{"compound": "Al8Sc3La", "space_group": "P3m1", "method": "TASK", "electronic density of states near the Fermi level (within about 0.4 eV) [states/eV per atom]": 0.478}
{"compound": "Ba3Zr2O6", "space_group": "I4/mmm", "system": "neutral Ba vacancy (8-fold site), 33-atom cell", "method": "M11-L", "remark": "doubtful: the average over energy may be far from the value at the Fermi level itself, and can even change the other way", "electronic density of states near the Fermi level (within about 0.4 eV) [states/eV per atom]": 0.177}